crystal	space group	case	method	remark	result
Ni_5 cluster on 1L-MoTe2	-	lowest-energy non-flat-lying structure	r2SCAN+rVV10	an atom lies within the surface	minimum Ni–Ni distance within the cluster 2.28 angstrom; shortest distance to a surface Te atom 2.38 angstrom; sum of the Bader charges of the cluster atoms -0.38 e; cluster net spin magnetic moment from Hirshfeld analysis 0.4 μB; cluster–support adhesion energy, E_adh (gas-phase cluster fixed in the adsorbed geometry as reference, positive for binding) 7.38 eV
TiSi2	Fddd	S migration by the interstitial mechanism, at rest S takes a site of Si and pushes that atom out, with a the shortest axis and c the longest, in the slowest direction, along [100]	r2SCAN+rVV10 + harmonic transition-state theory on rescaled r2SCAN geometries and vibrations	not checked against measurements; the lowest interstitial has a host atom off its site, which may take a high barrier to reach; most of the impurity would be trapped at vacancies, so a measured diffusivity would be lower	log₁₀ D (D in m²/s) at 800 °C -13.1; common logarithm of the diffusion frequency factor D₀ in m²/s at 400 °C -7.4
decomposition of surface-bound CH3CH2OH to surface-bound CH2CH2OH and H on Ir(111) with 7.8 coadsorbed CO per nm²	-	in-plane cell area 1.03 nm²	RPBE//rev-vdW-DF2	the layer rearranges into a higher form than its reference, and a lower one may exist; the barrier may be too high, as the path starts above the reactants' lowest state; the reactant is unbound in this method, so this means little	transition-state energy relative to the adsorbed reactant 1.71 eV
a free-standing (210) film of 8 cation layers cut from antipolar orthorhombic (Pbca) Hf0.5Zr0.5O2	-	indexed on a 10.0 × 5.2 × 5.1 Å cell, Hf and Zr in alternate planes, with 3 H2O taken up on each face per 73 Å² cell	r2SCAN+rVV10	not checked against measurements; sensitive to the arrangement of H	average bond length in cation layer 1 from the surface with the higher vacuum level 2.098 angstrom; average bond length in cation layer 2 from the surface with the higher vacuum level 2.139 angstrom; average bond length in cation layer 3 from the surface with the higher vacuum level 2.138 angstrom; average bond length in cation layer 4 from the surface with the higher vacuum level 2.141 angstrom; average bond length in cation layer 5 from the surface with the higher vacuum level 2.142 angstrom; average bond length in cation layer 6 from the surface with the higher vacuum level 2.138 angstrom
elementary step CH3CH(CH3)NC(CH3)N* → CH3C(CH3)NC(CH3)N* + H* over Al/Ni-terminated NiAl(110) with 12.8 Al adatoms per nm²	-	in-plane cell area 0.94 nm²	RPBE//rev-vdW-DF2	the surface itself rearranges	transition-state energy relative to the adsorbed reactant 1.67 eV; reverse barrier height, E_b,rev, from products at infinite separation on the surface 0.27 eV; coverage-induced shift of the transition-state energy from its clean-surface value, both relative to the gas phase -0.81 eV
ZrSi2	Cmcm	Sb migration by the interstitial mechanism, axes c < a < b	r²SCAN	-	q_Bader(Sb) at the transition state -0.31 e; local magnetic moment on Sb in the transition state 0 μB; V_rel (saddle point) 27.8 Å^3; d_min(Sb-Zr) at the TS 2.71 angstrom; d_min(Sb-Si) at the TS 2.83 angstrom
H-terminated Si(110) (apart from the reaction site)	-	band of the symmetric Ge-H stretch of GeH3 bonded to Ge (one mode per cell) at the reacting site after the step Ge2H6(g) → Ge2H5* + H* (at two bonded surface atoms (bare Si and bare Si)), in-plane cell area of 1.3 nm²	GGA-PBEsol	not checked against measurements; the product may have lower forms; rough, from few k-points	sum of the two in-plane components of the infrared intensity per cell 22 km/mol
monoclinic HfO2(001) on amorphous SiO2	-	Hf atom (bonded to 6 O at 2.02 to 2.39 Å and 1 N at 2.10 Å; bonded to the added N; 1.3 Å into the monoclinic HfO2 from the interface) at an O vacancy with added N (charge -1; 0.3 Å into the monoclinic HfO2 from the interface) in a stack	r2SCAN ΔSCF on HSE06 geometries	atoms' shifts narrowly missed their lab check; one small model of the interface; the frozen core made Hf's shifts 21% too large in test molecules	E_B(Hf 4f, with defect) − E_B(Hf 4f, same atom without defect) -0.87 eV
Ru(0001) with no preadsorbed species	-	band of the skeletal bend at W bonded to five F and three Ru (mixed with the Ru-F stretch of F bonded to Ru and W; the higher in wavenumber of 2 such; one mode per cell) at the reacting site before the step WF5* → WF4* + F* (earlier: WF6 dissociates at its bond to F), in-plane cell area of 1.0 nm²	rev-vdW-DF2	such values missed their lab check in r2SCAN+rVV10	harmonic frequency ω 345 1/cm
C	No. 227	Be substitutional next to a Be substitutional, charge 0, spin 1, about C3v symmetry, nucleus: C with 4 C at 1.52 to 1.55 Å, 1.52 Å from the atom with the most spin, mean of 6 alike	DD-PBE0 on HSE06 geometries	-	A_iso(¹³C) -2.14 MHz; dipolar part of the ¹³C hyperfine interaction, (A∥ − A_iso)/2 1.63 MHz; Voronoi spin population of the atom 0.018 electrons
bare α-quartz SiO2(0001), closed by siloxane bridges	-	gain peak (mostly the antisymmetric C-H stretch of CH3 bonded to N; the lower in wavenumber of 2 such) in the infrared difference spectrum (after less before, reacting groups only, field normal to the surface, 20 cm-1 line width) of the step SiMe3(NMe2) → SiMe3* + NMe2*, in-plane cell area of 1.4 nm²	r2SCAN+rVV10	such values missed their lab check in r2SCAN+rVV10; the product may have lower forms	harmonic frequency ω 3024 1/cm
Au/Os(0001) (single adatom)	-	-	transition-state theory on RPBE with r2SCAN+rVV10's prefactor	the same calculation in r2SCAN+rVV10 missed its lab check on barriers; only a scale, as the barrier is under 3 kT	site-to-site jump frequency per path along the easiest direction at 250 °C 1.1e+11 s⁻¹; site-to-site jump frequency per path along the easiest direction at 400 °C 1.8e+11 s⁻¹
amorphous In-Zn oxide (In:Zn = 1:1)	-	O atom (bonded to 4 In; 3.23 Å from the defect) at interstitial H (charge -1; as a hydroxyl; nearest metals Zn at 2.5 Å, In at 2.6 Å, In at 2.8 Å, Zn at 2.8 Å and In at 3.5 Å)	r²SCAN	not checked against measurements; a learned potential made the glass; it may ionize in a larger cell; metals trap two of the electrons, and in HSE06 such forms are almost never as stable as charge +1; includes a lasting rearrangement of the glass; without the cell's charged background, about 0.2 eV higher per unit of positive charge; with the core hole its sign may differ	initial-state O 1s core-level binding energy shift relative to the O average in the defect-free film 0.35 eV; initial-state O 1s core-level shift (CLS) from the same atom's binding energy in the pristine structure 0.22 eV
non-crystalline Ta3N5	-	one He atom	rev-vdW-DF2 on r2SCAN+rVV10 geometries	not checked against measurements; a learned potential made the glass	5-cell median of the bottleneck energy on the easiest permeation path through the glass, relative to the permeant in vacuum 1.86 eV
amorphous InGaO_x (In/Ga = 1/2)	-	O atom (bonded to 1 In and 2 Ga; 3.06 Å from the defect) at interstitial H (charge +1; as a hydroxyl; nearest metals Ga at 2.2 Å, Ga at 2.4 Å, Ga at 2.7 Å, Ga at 2.7 Å and Ga at 2.8 Å)	HSE06 on r2SCAN geometries	such values missed their lab check; a learned potential made the glass; includes a lasting rearrangement of the glass	nuclear quadrupole coupling constant C_Q of ¹⁷O 5.43 MHz
zinc-blende InP	F-43m	C on P's site next to P on In's site, charge -1	r²SCAN	-	P Bader charge (one atom, 0.9 Å from the defect center) 0.88 e; In Bader charge (mean of 3 atoms, 2.8 Å from defect centre) 0.90 e; P Bader charge (mean of 3 atoms, 3.2 Å from defect centre) -0.68 e; P Bader charge (mean of 6 atoms, 4.2 Å from defect centre) -0.83 e; In Bader charge (mean of 6 atoms, 4.4 Å from defect centre) 0.81 e; P Bader charge (mean of 2 atoms, 4.9 Å from defect centre) -0.83 e
monoclinic HfO2	No. 14	F at an interstitial site next to a Nb atom occupying a Hf lattice site, lowest-energy configuration for each charge state	DD-r2SCAN	not checked against measurements	relaxation volume in charge state +1 with the Fermi level at the valence band maximum -3.9 Å^3; charge-state +1 relaxation volume, Fermi level pinned to the conduction band edge -2.7 Å^3
oxygen-deficient ferroelectric o-phase Hf0.5Zr0.5O2 (Pca2_1), uncompensated, O-site vacancy fraction 3.12%	-	(001) film, -2% biaxial strain, one Hf16Zr16O62 SQS	r2SCAN+rVV10	-	Z*(Hf), mean 5.29 e; Z*(Zr), mean 5.13 e; Z*(O), mean -2.69 e
W-O bond breaking by F⁻(aq) in WO3 modeled as a WO2(OH)-OWO2OH cluster	-	plus 2 explicit H2O, etchant conc. 1 M, route beginning with attachment of the incoming group to the metal	PBE0-D3(BJ)/SMD//B3LYP-D4	this method missed its lab check; the metal has fewer neighbors than in many solids, so may react far more easily than its film; the metal may hold too few waters; ωB97M-V's barriers on metals are below measured ones; forms with a further bridge, which can be much lower, were left out	largest free energy barrier at 25 °C measured from the reactants or any preceding minimum 33.3 kJ/mol; common logarithm of the transition-state theory (TST) rate per bond per second in 1 molar etchant at 25 °C 7.0
Ge(100)-(2×1), with one SH and one H on each dimer, and every SH on the same side of the row	-	etch step (*Ge)2(*GeH)Ge(SH) + HF(g) + HF(g) → (*Ge)2(*GeH)GeF + HF(g) + H2S(g) (HF replacing SH, with a second HF as the proton's relay), at a site where one Ge atom starts bonded to S at 2.26, Ge at 2.45, Ge at 2.46, Ge at 2.50 Å, 1.28 nm² cell	RPBE//r2SCAN+rVV10	r2SCAN+rVV10 missed its lab check on barriers	E_a from the adsorbed state 0.74 eV; overall activation barrier including product desorption (maximum energy increase from any state to a subsequent one) 0.74 eV
gaseous SnH2(PMe3)	-	name: dihydrido(trimethylphosphine)tin	binary-encounter-Bethe (BEB) theory on Hartree-Fock orbitals with an ωB97M-V threshold	this method missed its lab check	maximum total EI cross section 17.6 Å²
hydroxylated α-Al2O3(0001) surface with 15.3 bridging OH groups per nm²	-	N atom (bonded to 3 C and Al) of intact adsorbed AlH3(NMe3), 0.73 nm⁻² coverage	HSE06 ΔSCF on r2SCAN+rVV10 geometries	its lab check passed, but had no case like this	N 1s binding energy (referenced to the vacuum level of the adsorbate-free surface, calibrated to one measured line) 404.96 eV
the gas-phase protolysis RuOF4 + CH3CH(CH3)OH → RuO(CH3CH(CH3)O)F3 + HF	-	-	transition-state theory with Eckart tunneling on PW6B95-D3(BJ)//ωB97X-D3(BJ)	the same calculation in ωB97M-V missed its lab check on rates; overstated, as the saddle lies below the reactants	log₁₀[k_∞(100 °C)/(cm³ molec⁻¹ s⁻¹)] -13.9; log₁₀[k_∞(200 °C)/(cm³ molec⁻¹ s⁻¹)] -14.2; log₁₀[k_∞(300 °C)/(cm³ molec⁻¹ s⁻¹)] -14.4; log₁₀[k_∞(400 °C)/(cm³ molec⁻¹ s⁻¹)] -14.5
AlN(0001), with NH2 on three in four of the top Al atoms and NH3 on the rest, then modified (NH2 replaced by F: 1.0 per nm²)	-	recoil ejection of F from the surface, individual trajectory of fluorine recoiling perpendicularly outward from 0.80 Å below the slab's highest atom, initial kinetic energy 9.106 eV, 1 F–Al bond to the surface, 0 K, 1.00 nm² cell	r2SCAN molecular dynamics	-	restoring force on the fluorine atom at t = 47.51 fs 0.82 eV/Å; restoring force on the fluorine atom at t = 54.99 fs 0.49 eV/Å
OH⁻ attack on a Hf(OH)3-OHf(OH)3 cluster representing HfO2 with Hf–O bond rupture in aqueous medium	-	microsolvated by 6 additional H2O, c(etchant) = 1 mol/L, bond hydrolysis	LC-ωPBE-D3(BJ)/SMD//B3LYP-D4	this method missed its lab check; the metal has fewer neighbors than in many solids, so may react far more easily than its film; the metal may hold too few waters; ωB97M-V's barriers on metals are below measured ones; forms with a further bridge, which can be much lower, were left out	largest free energy barrier at 25 °C measured from the reactants or any preceding minimum 53.3 kJ/mol; common logarithm of the transition-state theory (TST) rate per bond per second in 1 molar etchant at 25 °C 3.5
Zn2SnO4 (P4122) with Sb replacing 12.5% of the Sn atoms, i.e. 1.5×10²¹ Sb atoms per cm³	-	neutral dopants arranged periodically, fixed undoped r2SCAN cell, without spin-orbit interaction	LAK on r2SCAN geometries	not checked against measurements	valence band edge shift due to doping (lowest split component) -0.187 eV; Bloch spectral weight of the lowest level of the split VBM 19 %; doping-induced shift of the second-lowest sublevel of the split valence band edge -0.045 eV; spectral weight of the second-lowest VBM-derived level 46 %; shift on doping of the third-lowest level of the split valence band edge 0.007 eV; spectral weight of the third-lowest split valence-band-edge level 32 %
zinc-blende GaP	F-43m	N on P's site next to Si on Ga's site, in its lowest form at each charge	HSE	a charge isn't stable at this strain; not checked against measurements	ε(0/-1) − E_VBM for the lowest-energy orientation under [110] uniaxial stress at +1% strain 1.683 eV
amorphous InZnO_x (In/Zn = 2/1)	-	Zn atom (bonded to 4 O; 3.92 Å from the defect) at interstitial H (charge -1; as H on metal; nearest metals Zn at 1.7 Å, In at 2.1 Å, In at 2.2 Å, In at 3.0 Å and In at 3.0 Å)	LAK on r2SCAN geometries	such values missed their lab check; a learned potential made the glass; usually not the lowest form at this charge	C_Q (e²qQ/h) of ⁶⁷Zn 22.7 MHz
AlAs	No. 216	interstitial H at the Al core of the 90° Shockley partial, Burgers vector 1/6⟨112⟩, line along ⟨110⟩, glide plane (111), core structure: glide set, with the double-period reconstruction, one defect per 16.1 Å of line	HSE06 on r2SCAN geometries	the same calculation in r2SCAN missed its lab check in Si; includes the potential of a charged line, which depends on the cell	defect–dislocation binding energy at midgap E_F, q = +1 at the core and q = -1 in the bulk, positive for attraction 2.23 eV; segregation energy to the dislocation for charge state +1, sign chosen so that positive means attraction 2.23 eV
bare Co(0001) facet	-	reaction CCTBA → CO* + C11H10Co2O5* (dissociative adsorption), A = 0.84 nm² per surface cell	rev-vdW-DF2//r2SCAN+rVV10	r2SCAN+rVV10 missed its lab check on barriers; crowded by its periodic images	E_a from the adsorbed state 0.46 eV; E_TS relative to separated reactants -2.23 eV; activation energy for the back reaction 0.46 eV; E_a,overall (largest energy increase from any state to a later one) 0.46 eV
hydrogen interstitial (H_i) in low-density amorphous InGaZnO4, density 5.53 g/cc	-	average over sites	HSE06 (relaxed in HSE06) + transition-state theory with r2SCAN prefactors	a learned potential made the glass; not checked against measurements; leaves out hops that are too fast for the theory, which lowers the mean	common logarithm of the proton jump frequency in s⁻¹ from one O to another over the lowest barrier, charge state +1, at 400 °C 7.8
zinc-blende Si0.5Ge0.5	-	O at an interstitial site next to a P atom occupying a Ge lattice site, ordered alloy, defect charge -1, point group C2v	HSE06 at r2SCAN's lattice	-	average distance between the defect O and its 2 neighbouring Si atoms in a supercell of 64 lattice sites sampled at a single k-point 1.722 angstrom; average distance between the defect P and its 2 neighbouring Si atoms in a supercell of 64 lattice sites sampled at a single k-point 2.284 angstrom